## Ti(CO3)2 [P21/c], (001) surface
r2SCAN meta-GGA results
surface energy per unit area: 0.50 J/m^2